Calculated properties

hexagonal NbN(10-10) on SiC(110) (F-43m) was studied in r²SCAN+rVV10, where its closest atomic contact across the interface equals 1.79 Å and its interfacial dipole equals -0.18 eV.
Within r²SCAN+rVV10 with HSE06 band edges, P(010) contacted by SrRuO3(100) (remark: this method failed a lab check: a barrier's change between two metals on one substrate) is found to have an n-type Schottky barrier height of 0.41 eV and a p-type Schottky barrier height of -0.02 eV.
amorphous Zn0.6Al0.4O0.73N0.31 in contact with 4H-SiC was studied in r²SCAN with hybrid band edges (remark: a learned potential made the glass), where its valence band offset ΔE_v (positive if lower in Zn0.6Al0.4O0.73N0.31) equals 1.279 eV.
PtF4(110) contacted by TaRu(110) was studied in r²SCAN+rVV10 with HSE06 band edges (remark: this method failed a lab check: a barrier's change between two metals on one substrate), where its n-type Schottky barrier height equals 1.97 eV and its p-type Schottky barrier height equals 1.33 eV.
AcH2(110) on LuIr2(110) was studied in r²SCAN+rVV10, where its work of separation equals 2.99 J/m2, its closest atomic contact across the interface equals 1.64 Å and its work function difference (AcH2 minus LuIr2) equals -2.91 eV.
Within r2SCAN, amorphous Al2O3 covered by crystalline Mo3Ti, with 2 O/nm² at the interface (remark: a learned potential made the glass) is found to have a separated-electrode WF of 4.687 eV and an ideal work of separation with unrelaxed surfaces of 2.187 J/m2.
Within r²SCAN+rVV10, MnIr(110) on LaN(100) (remark: this method failed a lab check: work of separation) is found to have a work of separation of 2.42 J/m2.
Within r²SCAN+rVV10 with HSE06 band edges, the InP(110)/GaSb(110) interface (remark: this method missed its lab check) is found to have a conduction band offset ΔE_c (positive if lower in GaSb) of -0.30 eV.
Within r²SCAN+rVV10, NaCl(100) on BaNb2O6(021) is found to have a work of separation of 0.37 J/m2, a closest atomic contact across the interface of 2.31 Å and an interfacial dipole of 0.41 eV.
Within r²SCAN+rVV10 with HSE06 band edges, the GeAsSe(001)/KHgF3(100) interface is found to have a valence band offset ΔE_v (positive if lower in KHgF3) of -0.24 eV and a conduction band offset ΔE_c (positive if lower in KHgF3) of -0.13 eV.
Within r²SCAN+rVV10 with HSE06 band edges, the Cu3NbS4(110)/cubic GaN(110) interface is found to have a valence band offset ΔE_v (positive if lower in GaN) of 0.69 eV and a conduction band offset ΔE_c (positive if lower in GaN) of 0.26 eV.
crystalline NbYN2 on amorphous Al2O3 with 2 O/nm² between them was studied in r2SCAN (remark: a learned potential made the glass), where its separated-electrode WF equals 3.909 eV and its ideal work of separation with unrelaxed surfaces equals 3.352 J/m2.
NbSe2(0001) on CaF2(111) was studied in r²SCAN+rVV10, where its closest atomic contact across the interface equals 2.99 Å and its interfacial dipole equals 0.20 eV.
Within r²SCAN+rVV10, AlGaN2(010) [wurtzite (10-10)] on InTaO4(010) is found to have a work of separation of 2.09 J/m2, a closest atomic contact across the interface of 1.96 Å and an interfacial dipole of 0.35 eV.
YScO3/SrHf0.5Ti0.5O3 on SrTiO3(001) was studied in a dielectric-dependent hybrid + SOC (remark: this method failed a lab check: barrier for electrons), where its conduction band offset ΔE_c (positive if lower in YScO3) equals -2.491 eV.
Within r²SCAN+rVV10, cubic HfO2(110) on Ge2ON2(110) is found to have a work of separation of 2.20 J/m2, a closest atomic contact across the interface of 1.78 Å and an interfacial dipole of -2.05 eV.
Within r²SCAN+rVV10 with HSE06 band edges, Ia-3d Gd3Ga5O12(110) on I-42d AgAlSe2(101) (remark: 4f levels left out) is found to have a valence band offset ΔE_v (positive if lower in AgAlSe2) of -2.54 eV and a conduction band offset ΔE_c (positive if lower in AgAlSe2) of 0.35 eV.
HfN(100) on BaSe3(001) was studied in r²SCAN+rVV10 (remark: this method failed a lab check: work of separation), where its work of separation equals 1.90 J/m2.
YPd3 on diamond(001) was studied in r2SCAN, where its interface energy E_int equals 4.12 J/m2.
Within a dielectric-dependent hybrid + SOC, the interface of KTa0.75Nb0.25O3 with PbTiO3 on SrTiO3(001) (remark: this method failed a lab check: barrier for electrons) is found to have a conduction band offset ΔE_c (positive if lower in KTa0.75Nb0.25O3) of 0.116 eV.
Within r²SCAN+rVV10, P41212 SiO2(001) on Fm-3m MgS(100) is found to have a work of separation of 1.74 J/m2, a closest atomic contact across the interface of 1.96 Å and an interfacial dipole of 1.77 eV.
RuAl(110) on ferroelectric orthorhombic HfO2(110) was studied in r²SCAN+rVV10, where its closest atomic contact across the interface equals 2.00 Å and its interfacial dipole equals 1.19 eV.
Fm-3m La(100) on P-3m1 Pr2O2Se(01-11) was studied in r²SCAN+rVV10 with HSE06 band edges (remark: this method failed a lab check: a barrier's change between two metals on one substrate; 4f levels left out), where its n-type Schottky barrier height equals 0.36 eV and its p-type Schottky barrier height equals 2.64 eV.
Within r²SCAN+rVV10, R-3c NaNO3(10-11) on Pbca HfO2(011) is found to have a work of separation of 1.12 J/m2, a closest atomic contact across the interface of 2.21 Å and an interfacial dipole of -0.64 eV.
Within r²SCAN+rVV10, TaRu(110) on Te3SeO8(001) is found to have a closest atomic contact across the interface of 1.80 Å and an interfacial dipole of -0.03 eV.
Within r²SCAN+rVV10, Fd-3m ZrMo2(111) on R3m ZrCl2(0001) is found to have a closest atomic contact across the interface of 2.79 Å and an interfacial dipole of 0.21 eV.
Within HSE06 + SOC, the interface of ZnS0.0625Se0.875Te0.0625 with GaAs on GaAs(110) is found to have a valence band offset ΔE_v (positive if lower in GaAs) of -0.827 eV, a computed band gap of ZnS0.0625Se0.875Te0.0625 of 2.209 eV and a computed band gap of GaAs of 1.304 eV.
Within a dielectric-dependent hybrid + SOC, the interface of β-(Al0.25Ga0.75)2O3 with β-(Al0.375Ga0.625)2O3 on β-(Al0.375Ga0.625)2O3(010) (remark: this method failed a lab check: barrier for holes) is found to have a valence band offset ΔE_v (positive if lower in β-(Al0.375Ga0.625)2O3) of 0.050 eV.
Within r²SCAN+rVV10, P63/mmc V2GaC(0001) on P3121 Te(10-10) is found to have a closest atomic contact across the interface of 2.53 Å and an interfacial dipole of 0.32 eV.
Within HSE06, interfacial B occupying an Ge-or-Si site in the CoSi2(001)/Si0.5Ge0.5(001) contact (1.62×10¹⁴ per cm²) (remark: another sort of site lies lower; the contact is strongly strained; an idealized interface; the same calculation in r2SCAN failed its lab check) is found to have a site energy when replacing silicon in the interior of Si0.5Ge0.5, with the main interface site taken as zero of 0.97 eV, an energy difference (Si site in the 3rd atomic plane of Si0.5Ge0.5 minus main interface site) of 0.72 eV, a site energy w.r.t. the main interface site (substituting for Ge, 1st Si0.5Ge0.5 atomic layer) of 0.13 eV, a site energy w.r.t. the main interface site (substituting for Si, 1st CoSi2 atomic layer) of 0.00 eV and a site energy when replacing silicon in the interior of CoSi2, with the main interface site taken as zero of 1.73 eV.
H interstitial at the C49-TiSi2(021)/Si(110) interface (1.19×10¹⁴ per cm²) was studied in r2SCAN (remark: an idealized interface; this method failed its lab check), where its Δφ_Bn, doped minus clean interface equals -0.10 eV.
Ba on ZnO(0001) was studied in r2SCAN, where its interface energy E_int equals -3.01 J/m2.